PET-OMAD-S+D3(BJ) (machine-learned potential) gives ordered W0.75Mo0.25S1.5Te0.5 (Pm, monoclinic) (biaxially strained by +1.5% in the (001) plane, cell otherwise fixed) an E_strained − E_unstrained of 6.593 meV atom⁻¹ and an average in-plane stress (tensile positive) of 3.729 GPa.

PET-OMAD-S (machine-learned potential) gives A15 Cr3Ge (under uniaxial strain of -1% in the [110] direction) an E_strained − E_unstrained of 1.181 meV atom⁻¹ and a uniaxial stress (tension positive) of -3.267 GPa.

PET-OMAD-S (machine-learned potential) gives Sn3S2Se (Immm, orthorhombic) (biaxially strained by -3% in the (100) plane, cell otherwise fixed) an E_strained − E_unstrained of 18.56 meV atom⁻¹ and an average in-plane stress (tensile positive) of -4.397 GPa.

DFT-PBEsol gives a two-dimensional structure of ordered In0.5Ga0.5S0.5Se0.5 (-0.75% equibiaxial in-plane strain) an E_strained − E_unstrained of 1.098 meV atom⁻¹ and an average in-plane stress σ2D (+ tensile, − compressive) of -0.667 N/m.